Simulation summary

formula; space group; theory; result
orthorhombic Al2 Dy1 Ni1; Cmcm, no. 63; DFT-r2SCAN; "dysprosium 5d occupation number per atom 2.2; occupied Dy 5d band centre relative to E_F -2.22 eV; nickel 3d occupation number per atom 8.9; occupied Ni 3d band centre relative to E_F -2.17 eV; aluminum 3p occupation number per atom 2.3; occupied Al 3p band centre relative to E_F -2.84 eV"
monoclinic Al1 In2 Y2; C2/m, no. 12; DFT-r2SCAN; "aluminum 3p occupation number per atom 2.2; occupied Al 3p band centre relative to E_F -2.86 eV"
rhombohedral Au1 Mn2 Pt1 Sb2; R3m, no. 160; DFT-r2SCAN; "antimony 5s occupation number per atom 1.7; occupied Sb 5s band centre relative to E_F -10.03 eV; antimony 5p occupation number per atom 3.8; occupied Sb 5p band centre relative to E_F -3.89 eV"
monoclinic C₁₀H₁₄Cl₂F₅N₃Ti; C2/c, no. 15; r2SCAN+rVV10; "nitrogen 2p occupation number per atom 3.7; centroid of the occupied N 2p PDOS (E_VBM = 0) -4.71 eV; hydrogen 1s occupation number per atom 0.7; centroid of the occupied H 1s PDOS (E_VBM = 0) -5.87 eV; titanium 3d occupation number per atom 2.3; centroid of the occupied Ti 3d PDOS (E_VBM = 0) -2.92 eV"
tetragonal La1 Rh2 Zr1; P4/mmm, no. 123; DFT-r2SCAN; "rhodium 4d occupation number per atom 8.3; occupied Rh 4d band centre relative to E_F -2.71 eV"
PtSc6I10; P-1; r2SCAN+rVV10; "platinum 5d occupation number per atom 8.7; centroid of the occupied Pt 5d PDOS (E_VBM = 0) -3.98 eV; scandium 3d occupation number per atom 1.8; centroid of the occupied Sc 3d PDOS (E_VBM = 0) -2.47 eV; iodine 5p occupation number per atom 5.4; centroid of the occupied I 5p PDOS (E_VBM = 0) -3.86 eV"
orthorhombic Ru1 Sb2 Y5; Pnma, no. 62; r2SCAN+rVV10; "yttrium 4d occupation number per atom 2.1; occupied Y 4d band centre relative to E_F -2.00 eV; ruthenium 4d occupation number per atom 7.5; occupied Ru 4d band centre relative to E_F -2.05 eV; antimony 5s occupation number per atom 1.5; occupied Sb 5s band centre relative to E_F -9.89 eV"
rhombohedral Ag2 Au1 Ba1 Mg4; R-3m, no. 166; DFT-r2SCAN; "barium 5p occupation number per atom 6.0; occupied Ba 5p band centre relative to E_F -14.16 eV; silver 4d occupation number per atom 9.9; occupied Ag 4d band centre relative to E_F -5.04 eV; gold 5d occupation number per atom 9.8; occupied Au 5d band centre relative to E_F -5.17 eV"
tetragonal Ag2 Ce1 La1 O2 Se2; P4mm, no. 99; DFT-r2SCAN; "cerium 5d occupation number per atom 1.2; centroid of the occupied Ce 5d PDOS (E_VBM = 0) -4.85 eV; cerium 4f occupation number per atom 1.2; centroid of the occupied Ce 4f PDOS (E_VBM = 0) -0.46 eV; oxygen 2p occupation number per atom 4.7; centroid of the occupied O 2p PDOS (E_VBM = 0) -4.59 eV"
tetragonal Ba8 Bi5 Sb1; I-4, no. 82; r2SCAN+rVV10; "barium 5p occupation number per atom 6.0; occupied Ba 5p band centre relative to E_F -13.33 eV; bismuth 6s occupation number per atom 1.8; occupied Bi 6s band centre relative to E_F -9.38 eV; bismuth 6p occupation number per atom 4.8; occupied Bi 6p band centre relative to E_F -0.80 eV"
Cs2SeS4; C2/m; r2SCAN+rVV10; "cesium 5p occupation number per atom 6.0; centroid of the occupied Cs 5p PDOS (E_VBM = 0) -8.41 eV; selenium 4p occupation number per atom 4.0; centroid of the occupied Se 4p PDOS (E_VBM = 0) -3.22 eV; sulfur 3p occupation number per atom 4.5; centroid of the occupied S 3p PDOS (E_VBM = 0) -3.05 eV"
rhombohedral Ce6 S12 Sb1; R-3, no. 148; r2SCAN+rVV10; "sulfur 3p occupation number per atom 4.6; occupied S 3p band centre relative to E_F -2.73 eV"
LaAu4Zn2; I4/mmm; DFT-r2SCAN; "zinc 3d occupation number per atom 10; occupied Zn 3d band centre relative to E_F -7.61 eV"
monoclinic Ca2 Cu2 Zn1; C2/c, no. 15; DFT-r2SCAN; "copper 3d occupation number per atom 9.9; occupied Cu 3d band centre relative to E_F -3.12 eV; zinc 3d occupation number per atom 10; occupied Zn 3d band centre relative to E_F -7.25 eV"
monoclinic C6 Nb5 Sc1; C2/m, no. 12; DFT-r2SCAN; "scandium 3d occupation number per atom 1.9; niobium 4d occupation number per atom 3.8; carbon 2p occupation number per atom 3.3; occupied C 2p band centre relative to E_F -4.08 eV"
NbNiIrGa; I-4m2; DFT-r2SCAN; "niobium 4d occupation number per atom 4.3; occupied Nb 4d band centre relative to E_F -3.38 eV; nickel 3d occupation number per atom 8.8; occupied Ni 3d band centre relative to E_F -2.39 eV; iridium 5d occupation number per atom 7.9; occupied Ir 5d band centre relative to E_F -3.63 eV"